Computed values

Q: What does LAK on r²SCAN geometries give for an In atom (bonded to 5 O; to 6 O without the defect; 2.57 Å from the defect) at an O vacancy holding two H (charge +2; as one H on metal and a hydroxyl; the missing O was bonded to 1 In, 1 Ga and 2 Zn; nearest metals Ga at 1.9 Å, Zn at 2.1 Å, Zn at 2.5 Å, In at 2.6 Å and Ga at 3.5 Å) in amorphous InGaZnO4 (cooled at 3 K/ps) (remark: such values missed their lab check, which had only other elements; a learned potential made the glass; includes a lasting rearrangement of the glass)?
A: The ¹¹⁵In quadrupole coupling C_Q (eQV_zz/h) is -432 MHz.